| Compound | Space group | Case | Theory | Remark | Result |
|---|---|---|---|---|---|
| AlI3* on Cu(111) | - | - | optB88-vdW//rev-vdW-DF2 | the same calculation in rev-vdW-DF2 missed its lab check | binding energy to the surface (negative if bound) -2.34 eV; E_form (ref. Al(s), HI(g), H2(g)) -5.29 eV |
| OH-terminated amorphous SiO2 (4.1 OH nm⁻²) | - | H2 adsorbed on a full inhibitor layer of bis(dimethylamino)dimethylsilane (bound by SiMe2(NMe2)2 + H* → SiC4H12N* + C2H7N; 2.1 per nm²), 10 Pa gas pressure, 1.45 nm² cell | transition-state theory on r2SCAN+rVV10 | this method missed its lab check on layers' densities and losses; one patch of a glass that a learned potential made; the slab has a lower form | log10(θ) at adsorption-desorption equilibrium for the intact molecule, 250 °C, reactions ignored -8.6 |
| interstitial H in amorphous In-Ga-Zn oxide (In:Ga:Zn = 3:1:1) | - | mean over O sites bonded to 2 In + 1 Ga + 1 Zn | r²SCAN | a learned potential made the glass; not checked against measurements | energy relative to the mean O site, charge state +1 0.12 eV |
| splitting of adsorbed BH2N(C(CH3)(NCH3))(CH3) into surface-bound BH2 and N,N'-dimethylacetamidinate fragments on the (10-11) face of ruthenium | - | Me-amd: N,N'-dimethylacetamidinate | harmonic transition-state theory on rev-vdW-DF2 | this method missed its lab check on barriers | log10 of the forward rate coefficient in s⁻¹ at 200 °C 2.2; log10 of the forward rate coefficient in s⁻¹ at 300 °C 4.2; log10 of the forward rate coefficient in s⁻¹ at 400 °C 5.6; lg(k_rev/s⁻¹) at 300 °C, site-normalised, unit coverages 2.8; log₁₀ of the surface reaction probability per collision from the gas phase at 300 °C 0.0 |
| amorphous HfO2 with 6.7 OH per nm² | - | reaction [C4H4N]* + Hf(NMe2)4 → NMe2* + [C4H4N]Hf(NMe2)3 (Hf(NMe2)4 = tetrakis(dimethylamido)hafnium) at a full inhibitor layer of pyrrole (bound by pyrrole + OH* → C4H4N* + H2O; 3.3 per nm²), 1.19 nm² cell, gas at 10 Pa | transition-state theory on rev-vdW-DF2//r2SCAN+rVV10 | not checked against measurements; from a constrained structure, not a true saddle; one patch of a glass that a learned potential made; the constraint may raise the top; with estimated vibrations | log10 of the rate constant from the adsorbed state in s⁻¹ at 250 °C -7.5 |
| the gas-phase dissociation GeCl4(py)⁺ (in loosely held pieces) → GeCl4 + pyridine⁺ | - | py: pyridine | ωB97M-V//ωB97X-D3(BJ) | not checked against measurements; DFT may falsely share the charge between the ion's pieces | 0 K dissociation energy 0.35 eV |
| gas-phase dissociative ionization e⁻ + AlMe2(SH) → AlMe(SH) + CH3⁺ + 2 e⁻ | - | - | PBE0-D3(BJ)//ωB97X-D3(BJ) | not checked against measurements | thermodynamic threshold energy at 0 K 13.35 eV |
| H at the [1-10]-tilt Σ3 (112) coherent twin boundary in body-centered cubic Mo | - | at interstitial sites, 8.22 atoms nm⁻² of solute | r²SCAN | - | shortest H-Mo contact 1.97 Å; Bader charge on the hydrogen solute -0.49 e; grain boundary expansion relative to the clean boundary, measured along the boundary normal 0.12 Å |
| Mo(NH)Cl4* → Mo(NH)Cl3* + Cl* on the Mo/N-terminated β-Mo2N(001) surface | - | - | RPBE//rev-vdW-DF2 | - | activation energy from the adsorbed reactant 0.20 eV |
| reaction SiCl* → Cl* + Si* on Si-terminated CoSi2(111) | - | - | harmonic transition-state theory on r2SCAN+rVV10//rev-vdW-DF2 | the same calculation in rev-vdW-DF2 missed its lab check on barriers | log10 of the forward rate coefficient in s⁻¹ at 200 °C 3.0; log10 of the forward rate coefficient in s⁻¹ at 300 °C 4.7; log10 of the forward rate coefficient in s⁻¹ at 400 °C 6.0; lg(k_rev/s⁻¹) at 300 °C, site-normalised, unit coverages 7.7 |
| amorphous Al2O3 with 7.2 F per nm² | - | reaction Al(CH3)2* + F* → Al vacancy + AlF(CH3)2(g) at a top Al atom (originally bonded to 2 O and 2 F), 1.11 nm² cell | r2SCAN+rVV10 | not checked against measurements; a state may be metastable; one patch of a glass that a learned potential made; the surface is metastable, as it has a lower form | E_des of the etch product 2.72 eV |
| OH-terminated amorphous Ta2O5 (4.7 OH nm⁻²) | - | reaction O-H* + Ru(EtCp)2 → O-Ru(EtCp)* + EtCpH (Ru(EtCp)2 = bis(ethylcyclopentadienyl)ruthenium) at a full inhibitor layer of trimethoxy(propyl)silane (bound by Si(nPr)(OMe)3 + H* → SiC5H13O2* + CH4O; 1.6 per nm²), 1.27 nm² surface unit cell | optB88-vdW//r2SCAN+rVV10 | not checked against measurements; an unconfirmed saddle; one patch of a glass that a learned potential made; the slab has a lower form | ETS − E(separated reactants) 0.45 eV; activation energy from the adsorbed state 1.68 eV; change in transition-state energy on inhibition, inhibited minus uninhibited, most favourable site on each surface 0.61 eV |
| 2H-AlN | - | interstitial carbon atom, charge +1, spin 1/2, about Cs symmetry, nucleus: Al with 3 N at 1.85 to 1.86 Å and 1 C at 1.95 Å, 2.72 Å from the atom with the most spin, mean of 2 alike | DD-PBE0 on HSE06 geometries | the isotropic part lacks core polarization | isotropic hyperfine parameter a for ²⁷Al 131 MHz; axial part b of the aluminum-27 hyperfine interaction (A∥ = A_iso + 2b) 14.9 MHz |
| diamond cubic Si | Fd-3m | N on Si's site next to a vacancy of Si, charge 0, spin 1/2, about Cs symmetry, nucleus: Si with 4 Si at 2.34 to 2.38 Å, 5.9 Å from the atom with the most spin, mean of 2 alike | r2SCAN on HSE06 geometries | - | N↑ − N↓ in the atom's Voronoi cell 0.028 electrons |
| gas-phase dissociative electron attachment e⁻ + AlH2(OiPr) → AlH(OiPr)⁻ + H | - | - | PBE0-D3(BJ)//ωB97X-D3(BJ) | not checked against measurements | thermodynamic threshold energy at 0 K 2.27 eV |
| surface reaction SiI3CH2CHCH2* → SiI2CH2CHCH2* + I* on the Si-terminated IrSi(011) surface (axes b < a < c) | - | - | harmonic transition-state theory on RPBE//rev-vdW-DF2 | the reactant is unbound in this method, so this means little | log10 of the forward rate coefficient in s⁻¹ at 200 °C 7.4; log10 of the forward rate coefficient in s⁻¹ at 300 °C 8.4; log10 of the forward rate coefficient in s⁻¹ at 400 °C 9.0 |